Computed values

DFT (PBE) gives Mn3O4 [I41/amd] (remark: not the ground state) a computed HOMO-LUMO gap of 0.000 eV.
SevenNet-l3i5 (machine-learned potential) gives Si-site Ga (site 6 of 7) in Ge5Si7 [P3m1] (1 in 21) a substitution energy of 0.08 eV.
TPSS predicts that the (010) facet of Ge2STe [Cm] (8.0 Å film) has an electron affinity of 4.00 eV.
DFT (PBE) gives O-site N (4-fold site) in fergusonite YNbO4 (6.25% N) an a of 7.111 Å, a lattice parameter b of 11.14 Å, a cell parameter along the c axis of 5.087 Å, an avg. dopant–NN distance of 1.965 Å and a relative variation of the volume per atom of 0.519 %.